Simulation summary

With r²SCAN, we obtain for orthorhombic lanthanum lutetium oxide a mass per unit volume of 8.21 g/cm^3 and an E_coh of 7.14 eV per atom. With r²SCAN+rVV10, we obtain for calcite-type gallium orthoborate a mass per unit volume of 5.02 g/cm^3, an E_compound − E_competing phases of -39 meV/atom and an E_coh of 5.98 eV per atom. Calculations on RbKAu2S6 (space group C2) with r²SCAN+rVV10 yield a mass per unit volume of 4.49 g/cm^3, an E_compound − E_competing phases of 46 meV/atom and an E_coh of 3.30 eV per atom. With r²SCAN, we obtain for orthorhombic MgLi2H4 (space group Cmmm, #65) a mass per unit volume of 0.99 g/cm^3 and an E_compound − E_competing phases of 38 meV/atom. With r²SCAN+U, we obtain for Cs5CoCl4F4 (space group P4/mmm) a mass per unit volume of 4.18 g/cm^3 and an E_compound − E_competing phases of 6 meV/atom. With r²SCAN+rVV10, we obtain for NiVO3 (space group P-1) a mass per unit volume of 5.46 g/cm^3 and an E_compound − E_competing phases of 12 meV/atom. With r²SCAN+rVV10, we obtain for GaGeTe (space group R-3m) a mass per unit volume of 5.38 g/cm^3, an E_compound − E_competing phases of -2 meV/atom and an E_coh of 3.47 eV per atom. In experiments on it, the density is 5.3 g/cm³ (rhombohedral, directly measured, below X-ray density). Calculations on Na4CuMn5O10 (space group P-1) with r²SCAN yield a mass per unit volume of 4.62 g/cm^3, an E_compound − E_competing phases of 51 meV/atom and an E_coh of 4.55 eV per atom. Calculations on cubic MgLu3N (space group Pm-3m, #221) with r²SCAN yield a mass per unit volume of 8.86 g/cm^3, an E_compound − E_competing phases of 33 meV/atom, an E_coh of 4.71 eV per atom and a DOS at the Fermi level of 0.70 per eV per atom. With r²SCAN, we obtain for perovskite rubidium trifluoromanganate a mass per unit volume of 4.35 g/cm^3, an E_compound − E_competing phases of -27 meV/atom and an E_coh of 4.33 eV per atom. In the lab, it shows a density of 4.317 g/cm³ (cubic perovskite, 300 K, X-ray density). With r²SCAN, we obtain for tetragonal plumbic oxide (PbO2) (space group I4_1/amd, #141) a mass per unit volume of 8.27 g/cm^3, an E_compound − E_competing phases of 76 meV/atom and an E_coh of 3.72 eV per atom. When PbO2 (P42/mnm) is measured, the density is 9640 kg/m³ (298 K). When PbO2 (rutile, P42/mnm) is measured, the cohesive energy is 232.3 kcal/mol. With r²SCAN, we obtain for orthorhombic cesium metazirconate (Cs2ZrO3) (space group Cmcm, #63) a mass per unit volume of 5.15 g/cm^3, an E_compound − E_competing phases of -70 meV/atom and an E_coh of 5.26 eV per atom. In the lab, Cs2ZrO3 (Cmcm) shows a density of 5.2 g/cm³ (orthorhombic, theoretical (X-ray) density). With r²SCAN+rVV10, we obtain for double perovskite DyLiCs2Cl6 a mass per unit volume of 3.85 g/cm^3 and an E_compound − E_competing phases of -27 meV/atom. Calculations on orthorhombic FeCsO2 (space group Pnma, #62) with r²SCAN+U yield a mass per unit volume of 4.86 g/cm^3. With GGA-PBE, we obtain for cubic sodium aluminum hexafluoride a mass per unit volume of 2.70 g/cm^3, an E_compound − E_competing phases of 61 meV/atom and an E_coh of 4.42 eV per atom. Experiment gives Na3AlF6 (Fm-3m) a density of 2.77 g/cm³ (cubic, high-temperature phase, stable above 565 C). Calculations on orthorhombic Sn3Ca5Sr (space group Cccm, #66) with GGA-PBE yield a mass per unit volume of 3.19 g/cm^3, an E_compound − E_competing phases of 53 meV/atom and an E_coh of 2.91 eV per atom. Calculations on rhombohedral PdLi2Si2 (space group R-3m, #166) with r²SCAN yield a mass per unit volume of 3.73 g/cm^3, an E_coh of 3.60 eV per atom and a DOS at the Fermi level of 0.09 per eV per atom. Calculations on BaAlGe (space group I41md) with r²SCAN yield a mass per unit volume of 4.65 g/cm^3, an E_compound − E_competing phases of 94 meV/atom, an E_coh of 3.65 eV per atom and a DOS at the Fermi level of 0.59 per eV per atom. With r²SCAN, we obtain for orthorhombic U2RbSe6 (space group Immm, #71) a mass per unit volume of 6.64 g/cm^3, an E_compound − E_competing phases of -27 meV/atom, an E_coh of 4.38 eV per atom and a DOS at the Fermi level of 0.11 per eV per atom. With r²SCAN, we obtain for trigonal lanthanum oxycyanamide (La2O2(CN2)) (space group P-3m1, #164) a mass per unit volume of 4.99 g/cm^3, an E_compound − E_competing phases of -67 meV/atom and an E_coh of 6.72 eV per atom. With r²SCAN, we obtain for rhombohedral MoSr3O6 (space group R-3, #148) a mass per unit volume of 5.08 g/cm^3, an E_compound − E_competing phases of 33 meV/atom and an E_coh of 5.65 eV per atom. With r²SCAN+rVV10, we obtain for orthorhombic InSc2Cl2F5 (space group Amm2, #38) a mass per unit volume of 2.99 g/cm^3 and an E_coh of 5.18 eV per atom. With r²SCAN, we obtain for tetragonal U2FeN2 (space group I4/mmm, #139) a mass per unit volume of 12.82 g/cm^3, an E_compound − E_competing phases of 83 meV/atom, an E_coh of 6.16 eV per atom and a DOS at the Fermi level of 1.08 per eV per atom. Calculations on cubic MnTcTi2 (space group Fm-3m, #225) with GGA-PBEsol yield a mass per unit volume of 7.57 g/cm^3 and a DOS at the Fermi level of 0.79 per eV per atom.